Computed values

cubic Cs2RbInF6 (space group Fm-3m, No. 225), under uniaxial strain of -1.5% in the [111] direction | r2SCANh | calculated smallest direct gap 7.648 eV
Zn<sub>2</sub>SSe (space group P3m1, No. 156), (0001) in-plane biaxial strain of -1.5% | HSE06@PBE | calculated smallest direct gap 2.763 eV